Computed values

## Ba2SnO4 (barium orthostannate) (Fddd, orthorhombic)
PBEsol results
remark: without LO-TO splitting
top optical phonon: 643 cm-1

## alpha-ThSi2-type lanthanum digermanide (I41/amd, tetragonal)
r2SCAN results
density of states within about 0.2 eV of the Fermi level: 0.371 states/eV per atom
Drude plasma energy (mean over directions): 4.272 eV
Drude plasma energy (in the basal plane): 3.941 eV
Drude plasma energy (along c): 4.867 eV
resistivity times mean free path, ρλ (mean over directions): 18.54 10⁻¹⁶ Ω m²
resistivity times mean free path, ρλ (in the basal plane): 20.77 10⁻¹⁶ Ω m²

## wurtzite BeSe (P63mc), +3% biaxial strain in the (11-20) plane
r2SCAN results
energy relative to the unstrained cell: 16.92 meV/atom
mean in-plane stress, positive in tension: 5.084 GPa

## InSnSb (P3m1, trigonal), +1.5% uniaxial strain along [0001]
HSE06 results
remark: without LO-TO splitting
top optical phonon: 127 cm-1

## HfV3P2 (I4mm, tetragonal), -1.5% biaxial strain in the (110) plane
PET-OMAD-S (machine-learned potential) results
energy relative to the unstrained cell: 8.708 meV/atom
mean in-plane stress, positive in tension: -7.011 GPa

## MgScRh4 (F-43m, cubic)
PBEsol+DMFT results
theoretical band gap: 0.00 eV

## Ag2Bi2S3Se (C2, monoclinic)
TPSSh results
theoretical smallest direct gap: 1.119 eV

## SiSSe (Ima2, orthorhombic), +2% biaxial strain in the (010) plane
B1WC results
theoretical band gap: 3.58 eV